Calculated properties

rev-vdW-DF2 gives the band of the antisymmetric deformation of CH3 bonded to N (2 modes per cell) at the reacting site after the step NMe2* → NMe* + CH3* (earlier: NMe2 is adsorbed alone) on bare Mo(110) (1.1 nm² cell) (remark: not checked against measurements; the product may have lower forms) an infrared intensity per cell for polarization perpendicular to the surface of 0.0 km/mol.
transition-state theory on HSE06-D3(BJ)//r2SCAN+rVV10 with a CCSD(T) cluster correction gives the etch step (*N)2(*NH)SiCl + HF(g) + H2O(g) → (*N)2SiClF···*NH2 + H2O(g) (HF adding across the Si-N back bond (to *NH), with H2O as the proton's relay) on NH2/NH-terminated β-Si3N4(0001) (6.0 NH2/nm², 6.0 NH/nm²) (1.50 nm² cell) (remark: r2SCAN+rVV10 missed its lab check on barriers) a log₁₀[k(25 °C)/s⁻¹] for reaction from the adsorbed complex of -18.6, a log₁₀[k(250 °C)/s⁻¹] for reaction from the adsorbed complex of -5.3 and a log₁₀[k(600 °C)/s⁻¹] for reaction from the adsorbed complex of 1.8.